Task: estimate the r²SCAN-D4//ωB97X-D3(BJ) result for Cl⁺ production in the gas phase through e⁻ + ClF → Cl⁺ + F + 2e⁻ (remark: not checked against measurements).
Answer: thermochemical threshold energy at 0 K 15.62 eV

Task: estimate the B2GP-PLYP-D3(BJ)//ωB97X-D3(BJ) result for the gas-phase dissociative ionization e⁻ + Ta(O)Me3 → TaMe3 + O⁺ + 2 e⁻ (remark: not checked against measurements; a ground state's spin is unsure).
Answer: thermochemical threshold energy at 0 K 22.49 eV

Q: What does PBE0-D3(BJ)//ωB97X-D3(BJ) give for the gas-phase electron-impact dissociative ionization WH$_2$F + e⁻ → F⁺ + WH$_2$ + 2e⁻ (remark: not checked against measurements)?
A: The thermochemical threshold energy at 0 K is 23.10 eV.

Q: What does ωB97M-V//ωB97X-D3(BJ) give for the gas-phase dissociative ionization e⁻ + Ta(NtBu)(NEt2)3 → Ta(NtBu)(NEt2)2⁺ (rearranged) + NEt2 + 2 e⁻ (remark: not checked against measurements)?
A: The thermochemical threshold energy at 0 K is 9.63 eV.

Task: estimate the ωB97M-V//ωB97X-D3(BJ) result for the gas-phase ion-pair formation e⁻ + NHiPr → MeCH=NH⁺ + CH3⁻ + e⁻ (parent molecule: isopropylaminyl radical) (remark: not checked against measurements).
Answer: thermochemical threshold energy at 0 K 10.04 eV

Task: estimate the B2GP-PLYP-D3(BJ)//ωB97X-D3(BJ) result for the gas-phase electron-impact dissociative ionization e + CuCl(PH$_3$) → CuCl⁺ + PH$_3$ + 2e (remark: not checked against measurements).
Answer: thermochemical threshold energy at 0 K 12.00 eV

Q: What does CCSD(T)//ωB97X-D3(BJ) give for the gas-phase dissociative ionization e⁻ + Ga(OiPr) → Ga + OiPr⁺ (rearranged) + 2 e⁻ (remark: not checked against measurements)?
A: The thermochemical threshold energy at 0 K is 9.90 eV.

Q: What does PBE0-D3(BJ)//ωB97X-D3(BJ) give for the gas-phase dissociative electron attachment e⁻ + Zn(CH2Ph)Cl → ZnCl⁻ + CH2Ph (remark: not checked against measurements)?
A: The thermochemical threshold energy at 0 K is 0.45 eV.

Q: What does PBE0-D3(BJ)//ωB97X-D3(BJ) give for the gas-phase dissociative electron attachment e⁻ + Cu(acac)(SMe2) → Cu(SMe2)⁻ (as loosely held pieces) + acac (acac: acetylacetonato) (remark: not checked against measurements; a ground state's spin is unsure)?
A: The thermochemical threshold energy at 0 K is 3.23 eV.

Task: estimate the r²SCAN-D4//ωB97X-D3(BJ) result for the gas-phase dissociative ionization e⁻ + PMe2(NEt2) → PMe2 + NEt2⁺ (rearranged) + 2 e⁻ (remark: not checked against measurements).
Answer: thermochemical threshold energy at 0 K 7.82 eV

Task: estimate the ωB97M-V//ωB97X-D3(BJ) result for the gas-phase dissociative ionization e⁻ + SiMe3Br → SiMe3⁺ + Br + 2 e⁻ (remark: not checked against measurements).
Answer: thermochemical threshold energy at 0 K 10.40 eV

Task: estimate the PBE0-D3(BJ)//ωB97X-D3(BJ) result for the gas-phase dissociative electron attachment e⁻ + AsH2Me → AsH2 + CH3⁻ (remark: not checked against measurements).
Answer: thermochemical threshold energy at 0 K 2.69 eV

Task: estimate the PBE0-D3(BJ)//ωB97X-D3(BJ) result for the gas-phase dissociative electron attachment e⁻ + BCl2(NEtMe) → BCl(NEtMe) + Cl⁻ (remark: not checked against measurements).
Answer: thermochemical threshold energy at 0 K 1.55 eV

Q: What does ωB97M-V//ωB97X-D3(BJ) give for the Br-loss channel forming MoClBr$_2$⁻ in DEA to gaseous MoClBr$_3$ (remark: not checked against measurements)?
A: The thermochemical threshold energy at 0 K is -0.06 eV.

Q: What does r²SCAN-D4//ωB97X-D3(BJ) give for the gas-phase ion-pair formation e⁻ + GaCl2(NMe2) → GaCl2⁻ + NMe2⁺ + e⁻ (remark: not checked against measurements; a ground state's spin is unsure; the ion is taken intact, though it has a lower isomer)?
A: The thermochemical threshold energy at 0 K is 8.57 eV.

Q: What does B2GP-PLYP-D3(BJ)//ωB97X-D3(BJ) give for the ionizing electron–PtCl(CO)$_2$ collision producing PtCl(CO) + CO⁺ + 2e in the gas phase (remark: not checked against measurements)?
A: The thermochemical threshold energy at 0 K is 15.12 eV.